First-principles data

According to r2SCAN ΔSCF, a C_O-F_O pair in cubic In₂O₃ (charge -1, atom: In with 1 C at 2.12 Å, 4 O at 2.12 to 2.32 Å and 1 F at 2.66 Å, 2.1 Å from the defect) (remark: such values missed their lab check, which had only other elements) has an In 3d binding energy shift with respect to the corresponding site in the pristine bulk of -0.88 eV, an In 3d core-level binding energy shift relative to the average over In sites in the perfect crystal of -0.87 eV, an In 3d BE shift due to initial-state effects, relative to the same lattice site in the pristine bulk of -0.57 eV and a ΔEB(In 3d) due to final-state effects (vs. the same site in the pristine host) of -0.31 eV.
At the r2SCAN+rVV10 level, the etch step (*O)2SiF2 + H(g) → (*O)SiHF2 + *O• (H• breaking the Si-O back bond, from the Si side) on amorphous SiO2 with 4.1 F per nm² (at a site with one Si that starts bonded to F at 1.56, F at 1.58, O at 1.60 and O at 1.61 Å, whose 1.60 Å bond breaks, 1.45 nm² cell) (remark: one patch of a glass that a learned potential made; one site of one small amorphous model; the surface is metastable, as it has a lower form; charges from the smooth valence density) shows a net Bader charge on the O atom involved in the reaction at the transition state of -1.09 e, a net Bader charge on the Si atom involved in the reaction at the transition state of 3.16 e and a net Bader charge on the H atom involved in the reaction at the transition state of -0.56 e.